Compound, Method, Electron barrier [eV], Hole barrier [eV]
Bi on Si(110), r2SCAN with HSE06 band edges, 0.60, 0.52